Calculated properties

formula  system  functional  remark  excess energy over the bulk monoclinic (P21/c) polymorph and free H2O molecules at 0 K [meV per cation]
a free-standing (101) film of 8 cation layers cut from polar orthorhombic (Pca21) HfO2  polar axis c, with 5 H2O taken up on each face per 36 Å² cell  PBEsol on r²SCAN+rVV10 geometries  not checked against measurements; includes the effect of the field from its faces' net charge  -149.0
a free-standing (100) film of 6 cation layers cut from polar orthorhombic (Pca21) Hf0.5Zr0.5O2  polar axis c, Hf and Zr in alternate planes, with 2 H2O taken up on each face per 26 Å² cell  PBEsol on r²SCAN+rVV10 geometries  not checked against measurements  6.8